{"formula": "L12 FePd3", "case": "AFM, alternating (111) planes", "xc": "DFT-PBEsol", "density of states N(E) averaged over approximately EF ± 0.4 eV [states/eV per atom]": 1.101, "maximum spin magnetic moment on a single atom [Bohr magnetons]": 3.302, "energy relative to the ferromagnetically initialized state [meV per Fe atom]": 147.8, "measured": "FePd3 (Cu3Au type, Pm-3m): ordered moment = 2.73 μB (for Fe, 300 K, neutron diffraction and magnetization)"}
{"formula": "Cs2K2Zn4Sb3P", "sg": "Cm", "case": "under uniaxial strain of +2.4% in the [001] direction", "xc": "SevenNet-0+D3(BJ) (machine-learned potential)", "strain-induced change in total energy [meV atom⁻¹]": 2.274, "uniaxial stress (tension positive) [GPa]": 0.999}
{"formula": "PbSiGe2", "sg": "Pmm2", "case": "biaxially strained by +0.75% in the (001) plane", "xc": "DFT-HSE06", "atomic volume [Å³ per atom]": 26.3}
{"formula": "ScHf5N4", "sg": "C2/m", "xc": "PET-OMat-S (machine-learned potential)", "remark": "without LO-TO splitting", "maximum zone-center phonon frequency (no LO-TO splitting) [cm⁻¹]": 531}
{"formula": "Ag2MgC2O6", "sg": "R-3", "case": "in the Na2MgC2O6 lattice", "xc": "rSCAN", "remark": "doubtful", "mh* (harmonic average over directions) [m0]": 3.288}
{"formula": "PbCd4Se5", "sg": "Imm2", "case": "-4.5% uniaxial strain along [001], other dimensions held", "xc": "DFT-PBEsol", "me* [m0]": 0.54}
{"formula": "Mn2FeAs", "sg": "F-43m", "case": "biaxially strained by +3% in the (110) plane", "xc": "BEEF-vdW", "remark": "doubtful", "density of states N(E) averaged over approximately EF ± 0.2 eV [states/eV per atom]": 0.713, "average electron speed at the Fermi level [10⁵ m/s]": 1.699, "spin polarization near the Fermi level [%]": 97.09, "maximum spin magnetic moment on a single atom [Bohr magnetons]": 2.713}
{"formula": "Pb2SnCdTe4", "sg": "R-3m", "xc": "OFR2", "remark": "doubtful: it includes the strain energy of another functional's geometry", "heat of formation [eV atom⁻¹]": -0.38}
{"formula": "Pd3Ni5", "sg": "Cmmm", "xc": "DFT-r2SCAN", "atomic volume [Å³ per atom]": 12.4}
{"formula": "B2 CoFe", "sg": "Pm-3m", "case": "-0.8% uniaxial strain along [001]", "xc": "mTASK", "density of states N(E) averaged over approximately EF ± 0.2 eV [states/eV per atom]": 0.203, "average electron speed at the Fermi level [10⁵ m/s]": 9.753, "spin polarization near the Fermi level [%]": 10.79, "maximum spin magnetic moment on a single atom [Bohr magnetons]": 3.032, "measured": "unstrained CoFe (ordered CsCl type, Pm-3m): ordered moment = 3.05 μB (for Fe, approximate)"}
{"formula": "Mg2Zn6S5Se3", "sg": "P3m1", "xc": "r²SCANh", "theoretical energy gap [eV]": 2.75}
{"formula": "La2CrCu3P4", "sg": "P-4m2", "xc": "DFT-PBEsol", "density of states N(E) averaged over approximately EF ± 0.2 eV [states/eV per atom]": 0.475, "spin polarization near the Fermi level [%]": -5.58, "maximum spin magnetic moment on a single atom [Bohr magnetons]": 3.076, "spin-orbit-induced magnetic anisotropy energy (positive for an easy axis) [meV atom⁻¹]": -0.026, "magneto-crystalline anisotropy energy (MAE) per volume (positive values favour an easy axis) [MJ/m³]": -0.255, "orbital magnetic moment of the most magnetic element [Bohr magnetons]": -0.012}